First-principles data

With r2SCAN+rVV10, we obtain for the etch step *CuI + *I → CuI2(g) (the Cu is an adatom, and takes I from the terrace) on Cu(100) with a terrace I coverage of 3.9 nm⁻² (surface unit cell of 1.01 nm²) a Bader charge of the reacting I atom in the activated complex of -0.35 e.